Computed values

r²SCAN, with independent particles run on tetragonal Fe2B finished: film's extinction coefficient k at 365 nm = 3.03, film's refractive index n at 365 nm = 2.39
r²SCAN, with independent particles run on Pd2SnAs (P21/c) finished: film's extinction coefficient k at 365 nm = 2.53, film's refractive index n at 365 nm = 2.06